Simulation summary

luzonite-type In0.25Ga0.75P | PW91 (remark: doubtful: it includes the strain energy of another functional's geometry) | alloy formation enthalpy from the F-43m parent compounds GaP and InP 21.62 meV atom⁻¹